Calculated properties

## α-cristobalite SiO2 (101) with silanol number α_OH = 4.9 nm⁻² (single silanols), Al atom (in C6H19AlHfN3O2; bonded to 2 O, and to 2 O of the surface) of the adsorbed product of the step Al-O-H* + Hf(NMe2)4 → Al-O-Hf(NMe2)3* + HNMe2 (earlier: AlMe3 monomer binds at O-H and loses Me as CH4, then H2O replaces the grafted group's Me with OH, releasing CH4 (twice)), adsorbate coverage of 0.61 per nm²
r2SCAN on r2SCAN+rVV10 geometries results
remark: the product may have lower forms
ground-state QTAIM charge of Al: 2.49 e
Bader charge of Al with the core hole (hole charge included): 2.98 e
change in adsorbate Bader electron population from the ground state to the core-hole state (overestimates electron transfer): 0.24